First-principles data

Task: estimate the PET-OMat-S (machine-learned potential) result for Mo2 Nb1 Ti1 (Pm, monoclinic).
Answer: G_VRH 45.55 GPa, VRH Young's modulus 126.4 GPa, Poisson's ratio (Voigt–Reuss–Hill average) 0.387, vL (polycrystal) 5.432 km s⁻¹, polycrystalline transverse sound velocity 2.332 km s⁻¹ and θD from elastic constants 308.2 K

Task: estimate the PET-MAD-S 1.6 (machine-learned potential) result for Ba2AuN (R-3m).
Answer: G_VRH 12.22 GPa, VRH Young's modulus 33.11 GPa, elastic constant C11 50.60 GPa, elastic constant C12 29.56 GPa, elastic constant C13 28.70 GPa and elastic constant C33 68.49 GPa

Q: What does MACE-MPA-0 (machine-learned potential) give for C2 In1 V4 Zn1 (P-6m2, hexagonal)?
A: The G_VRH is 80.49 GPa, the VRH Young's modulus is 208.9 GPa, the elastic constant C11 is 286.9 GPa, the elastic constant C12 is 117.0 GPa, the elastic constant C13 is 118.5 GPa and the elastic constant C33 is 267.4 GPa.

Task: estimate the PET-MAD-S 1.6 (machine-learned potential) result for Fr1 O4 Ta1 Tl2 (I-42m, tetragonal).
Answer: G_VRH 3.57 GPa, VRH Young's modulus 10.37 GPa, elastic constant C11 65.51 GPa, elastic constant C12 35.86 GPa, elastic constant C13 27.29 GPa and elastic constant C33 39.76 GPa

Task: estimate the PET-OMAD-S (machine-learned potential) result for ordered GeSe0.25Te0.75 (P4/mmm, tetragonal).
Answer: G_VRH 30.80 GPa, VRH Young's modulus 78.59 GPa, elastic constant C11 97.93 GPa, elastic constant C12 65.06 GPa, elastic constant C13 10.63 GPa and elastic constant C33 157.5 GPa

Task: estimate the SevenNet-0 (machine-learned potential) result for Ag1 C1 Lu2 Ru1 (P4/mmm, tetragonal).
Answer: G_VRH 23.21 GPa, VRH Young's modulus 65.23 GPa, elastic constant C11 180.3 GPa, elastic constant C12 50.16 GPa, elastic constant C13 86.32 GPa and elastic constant C33 257.7 GPa

Task: estimate the PBEsol result for BaB2GeO6 (R-3).
Answer: G_VRH 49.35 GPa, VRH Young's modulus 130.1 GPa, elastic constant C11 270.1 GPa, elastic constant C12 80.00 GPa and elastic constant C13 85.14 GPa

Task: estimate the PET-MAD-S 1.6 (machine-learned potential) result for Ba3STe2 (I4/mmm).
Answer: G_VRH 21.03 GPa, VRH Young's modulus 52.23 GPa, elastic constant C11 60.25 GPa, elastic constant C12 29.06 GPa, elastic constant C13 10.77 GPa and elastic constant C33 81.61 GPa

Q: What does PBEsol give for Al2 As7 Ga2 In3 (R3m, rhombohedral)?
A: The G_VRH is 33.36 GPa, the VRH Young's modulus is 85.03 GPa, the elastic constant C11 is 112.4 GPa, the elastic constant C12 is 39.86 GPa, the elastic constant C13 is 34.25 GPa and the elastic constant C33 is 124.3 GPa.

Q: What does MACE-MPA-0 (machine-learned potential) give for Ga1 In1 Na2 S4 (I-4, tetragonal)?
A: The G_VRH is 12.24 GPa, the VRH Young's modulus is 32.69 GPa, the elastic constant C11 is 62.51 GPa, the elastic constant C12 is 24.72 GPa, the elastic constant C13 is 30.14 GPa and the elastic constant C33 is 30.14 GPa.

Task: estimate the PBEsol result for Ga3Al2As2Sb3 (R3m).
Answer: G_VRH 34.37 GPa, VRH Young's modulus 86.35 GPa, elastic constant C11 111.1 GPa, elastic constant C12 36.30 GPa and elastic constant C13 29.58 GPa

Q: What does MACE-MPA-0+D3(BJ) (machine-learned potential) give for LaY2Cu3O6 (C2/m)?
A: The G_VRH is 34.70 GPa, the VRH Young's modulus is 94.91 GPa, the highest phonon frequency at q = 0 for the cell used in the calculation is 652.9 cm-1, the ΔE_mix vs. R-3m YCuO2 and R-3m LaCuO2 is 5.638 meV/atom, the Poisson's ratio (Voigt–Reuss–Hill average) is 0.368 and the vL (polycrystal) is 5.702 km s⁻¹.

Task: estimate the PBEsol result for Ba4 I4 S3 Se1 (C2, monoclinic).
Answer: G_VRH 9.83 GPa, VRH Young's modulus 25.75 GPa, highest phonon frequency at q = 0 for the cell used in the calculation 487.1 cm-1, ΔE_mix vs. C2/m BaSI and C2/m BaSeI 4.718 meV/atom, Poisson's ratio (Voigt–Reuss–Hill average) 0.309 and vL (polycrystal) 2.726 km s⁻¹

Task: estimate the PET-OMat-S (machine-learned potential) result for ScRuNiZn (Pmmm).
Answer: G_VRH 57.78 GPa, VRH Young's modulus 152.2 GPa, Poisson's ratio (Voigt–Reuss–Hill average) 0.317, vL (polycrystal) 5.258 km s⁻¹, polycrystalline transverse sound velocity 2.722 km s⁻¹ and θD from elastic constants 373.1 K

Task: estimate the PET-OMAD-S (machine-learned potential) result for ZrGeO4 (I41/a) (at 15 GPa).
Answer: G_VRH 98.43 GPa, VRH Young's modulus 264.6 GPa, elastic constant C11 475.1 GPa, elastic constant C12 225.7 GPa, elastic constant C13 184.4 GPa and elastic constant C33 419.5 GPa

Q: What does PET-OMat-S (machine-learned potential) give for Hf1 Rh2 Ta1 (P-1, triclinic)?
A: The G_VRH is 53.42 GPa, the VRH Young's modulus is 146.9 GPa, the highest phonon frequency at q = 0 for the cell used in the calculation is 198.0 cm-1, the Poisson's ratio (Voigt–Reuss–Hill average) is 0.375, the vL (polycrystal) is 4.410 km s⁻¹ and the polycrystalline transverse sound velocity is 1.973 km s⁻¹.